Computed values

PBEsol predicts that HfZr<sub>2</sub>TiO<sub>8</sub> (Pm) (-2.25% biaxial strain parallel to (100), zero out-of-plane strain) has a ΔE vs. the undeformed cell of 16.67 meV atom⁻¹ and a mean in-plane stress σ<sub>∥</sub> (positive = tensile) of -10.72 GPa.
PET-OMat-S (machine-learned potential) gives Co2SiO4 (Fd-3m) (+1.6% biaxial strain in the (110) plane) a ΔE vs. the undeformed cell of 5.034 meV atom⁻¹ and a mean in-plane stress σ<sub>∥</sub> (positive = tensile) of 5.070 GPa.
PBE predicts that Ge<sub>3</sub>SiO<sub>8</sub> (P2) (+4.5% shear, axes [001] and [010]) has a ΔE vs. the undeformed cell of 7.737 meV atom⁻¹ and a shear stress of 6.015 GPa.
PET-MAD-S 1.6+D3(BJ) (machine-learned potential) gives HfZr<sub>3</sub>O<sub>8</sub> (Amm2) ((001) in-plane biaxial strain of -1%) a ΔE vs. the undeformed cell of 4.092 meV atom⁻¹ and a mean in-plane stress σ<sub>∥</sub> (positive = tensile) of -5.990 GPa.
MACE-MPA-0 (machine-learned potential) gives tetragonal Nb<sub>5</sub>Ge<sub>3</sub> ((001) in-plane biaxial strain of -2%) a ΔE vs. the undeformed cell of 15.94 meV atom⁻¹ and a mean in-plane stress σ<sub>∥</sub> (positive = tensile) of -7.818 GPa.
GFN1-xTB (tight binding) gives anatase titanium dioxide (I4<sub>1</sub>/amd) ((110) in-plane biaxial strain of -3%) a ΔE vs. the undeformed cell of 13.18 meV atom⁻¹ and a mean in-plane stress σ<sub>∥</sub> (positive = tensile) of -7.150 GPa.
Stillinger-Weber (force field) gives gallium nitride ((11-20) in-plane biaxial strain of +0.8%) a ΔE vs. the undeformed cell of 1.767 meV atom⁻¹ and a mean in-plane stress σ<sub>∥</sub> (positive = tensile) of 3.057 GPa.
PET-MAD-S 1.6 (machine-learned potential) gives SnGeSi<sub>12</sub> (R3m) ((0001) in-plane biaxial strain of -0.75%) a ΔE vs. the undeformed cell of 1.318 meV atom⁻¹ and a mean in-plane stress σ<sub>∥</sub> (positive = tensile) of -1.372 GPa.
PBE0 gives pre-perovskite lead titanate (I4/m) ((110) in-plane biaxial strain of -1.5%) (remark: doubtful: it includes the strain energy of another functional's geometry) a ΔE vs. the undeformed cell of -0.395 meV atom⁻¹.
PET-OMat-S (machine-learned potential) predicts that rocksalt scandium arsenide ((001) in-plane biaxial strain of +1%) has a ΔE vs. the undeformed cell of 2.575 meV atom⁻¹ and a mean in-plane stress σ<sub>∥</sub> (positive = tensile) of 1.954 GPa.
PBE predicts that Ni<sub>2</sub>Cu<sub>3</sub> (C2/m) ((001) in-plane biaxial strain of +2%) has a ΔE vs. the undeformed cell of 5.800 meV atom⁻¹ and a mean in-plane stress σ<sub>∥</sub> (positive = tensile) of 4.012 GPa.
PBE gives ScCu<sub>4</sub>In<sub>3</sub>O<sub>8</sub> (C2/m) ((001) in-plane biaxial strain of -1.6%) a ΔE vs. the undeformed cell of 5.309 meV atom⁻¹ and a mean in-plane stress σ<sub>∥</sub> (positive = tensile) of -3.534 GPa.
Stillinger-Weber (force field) gives CdZn2S3 (P3m1) (+2.4% biaxial strain in the (0001) plane) a ΔE vs. the undeformed cell of 11.58 meV atom⁻¹ and a mean in-plane stress σ<sub>∥</sub> (positive = tensile) of 3.580 GPa.
PET-MAD-S 1.6+D3(BJ) (machine-learned potential) gives Ga3AlAsSb3 (R3m) (+1.5% biaxial strain in the (0001) plane) a ΔE vs. the undeformed cell of 4.903 meV atom⁻¹ and a mean in-plane stress σ<sub>∥</sub> (positive = tensile) of 1.867 GPa.
PET-OMat-S (machine-learned potential) predicts that Ga<sub>2</sub>AlP<sub>3</sub> (P3m1) (-1.2% [1-100] uniaxial strain) has a ΔE vs. the undeformed cell of 1.217 meV atom⁻¹ and a uniaxial stress (tension positive) of -1.537 GPa.
LDA gives Mo<sub>2</sub>S<sub>2</sub>SeTe (P3m1) ((0001) in-plane biaxial strain of +1%) a ΔE vs. the undeformed cell of 2.856 meV atom⁻¹ and a mean in-plane stress σ<sub>∥</sub> (positive = tensile) of 2.350 GPa.